PBEsol gives Si: silicon with 3 O and 1 Si added, structure 2a663f a net change in energy since the start of -1.83 eV.